Simulation summary

Calculations on a Zn atom (bonded to 4 O; 3.74 Å from the defect) at an O vacancy holding one H (charge +1; as H on metal; the missing O was bonded to 1 Ga and 2 Zn; nearest metals Zn at 1.9 Å, Zn at 2.1 Å, Ga at 2.1 Å, Zn at 2.8 Å and In at 3.3 Å) in amorphous-phase InGaZnO4 with DFT (r2SCAN) (remark: such values missed their lab check; a learned potential made the glass; includes a lasting rearrangement of the glass) yield a ⁶⁷Zn quadrupole coupling constant (C_Q) of -19.9 MHz and an EFG asymmetry parameter η of 0.19.